Computed values

Calculations on the gas-phase dissociation n-C5H12 → CH3CHCH2CH2CH3 + H (parent molecule: pentane) with r²SCAN-D4//ωB97X-D3(BJ) (remark: not checked against measurements) yield a BDE at 0 K of 3.91 eV.

Calculations on the gas-phase dissociation FeCp → Fe + Cp with ωB97M-V//ωB97X-D3(BJ) (remark: not checked against measurements; unsure, as CCSD(T) disagrees; a ground state's spin is unsure) yield a BDE at 0 K of 2.34 eV.

With r²SCAN-D4//ωB97X-D3(BJ), we obtain for the reaction SeF4(g) → SeF3(g) + F(g) (remark: not checked against measurements) a BDE at 0 K of 3.87 eV.

With r²SCAN-D4//ωB97X-D3(BJ), we obtain for the gas-phase dissociation SiF2Br → SiFBr + F (remark: not checked against measurements) a BDE at 0 K of 4.86 eV.

With r²SCAN-D4//ωB97X-D3(BJ), we obtain for the gas-phase dissociation Al(tBu)Cl2 → Al(tBu)Cl + Cl (remark: not checked against measurements) a BDE at 0 K of 4.96 eV.

Calculations on the reaction PO2I(g) → POI(g) + O(g) with r²SCAN-D4//ωB97X-D3(BJ) (remark: not checked against measurements) yield a BDE at 0 K of 5.14 eV.

Calculations on the reaction ZrCl2(NH2)2(g) → ZrCl(NH2)2(g) + Cl(g) with PBE0-D3(BJ)//ωB97X-D3(BJ) (remark: not checked against measurements) yield a BDE at 0 K of 5.04 eV.

Calculations on the gas-phase dissociation SiBr(NMe2) → SiBr + NMe2 with ωB97M-V//ωB97X-D3(BJ) (remark: not checked against measurements) yield a BDE at 0 K of 4.03 eV.

With PBE0-D3(BJ)//ωB97X-D3(BJ), we obtain for the gas-phase dissociation TeMe(vinyl) → TeMe + C2H3 (remark: not checked against measurements) a BDE at 0 K of 2.62 eV.

Calculations on the gas-phase dissociation TaF5(NMe3) → TaF5 + NMe3 with r²SCAN-D4//ωB97X-D3(BJ) (remark: not checked against measurements) yield a BDE at 0 K of 1.38 eV.

With PBE0-D3(BJ)//ωB97X-D3(BJ), we obtain for bond scission in a free AlH2(SH) molecule to form AlH2 and SH (remark: not checked against measurements) a BDE at 0 K of 4.01 eV.

Calculations on the gas-phase dissociation AlBr3(PMe3) → AlBr3 + PMe3 with ωB97M-V//ωB97X-D3(BJ) (remark: not checked against measurements) yield a BDE at 0 K of 1.57 eV.

With ωB97M-V//ωB97X-D3(BJ), we obtain for bond scission in a free SnCl(NH2) molecule to form SnCl and NH2 (remark: not checked against measurements) a BDE at 0 K of 3.25 eV.

Calculations on the reaction MnH(CO)2(g) → Mn(CO)2(g) + H(g) with B2GP-PLYP-D3(BJ)//ωB97X-D3(BJ) (remark: not checked against measurements; a ground state's spin is unsure; spin-contaminated) yield a BDE at 0 K of 2.03 eV.

Calculations on the gas-phase dissociation SnMe2(vinyl) → SnMe2 + C2H3 with PBE0-D3(BJ)//ωB97X-D3(BJ) (remark: not checked against measurements) yield a BDE at 0 K of 2.03 eV.

Calculations on the gas-phase dissociation GeHEt2 → GeHEt + C2H5 with PBE0-D3(BJ)//ωB97X-D3(BJ) (remark: not checked against measurements) yield a BDE at 0 K of 2.00 eV.